Calculated properties

Formula  Symmetry  Case  Functional  r_min(K–Mg), charge state q = +1 [Å]
cubic ordered Mg₀.₂₅Zn₀.₇₅Se  P4̄3m, no. 215  K at an interstitial site, alloy with ordered site occupancies  DD-RSH-CAM  2.78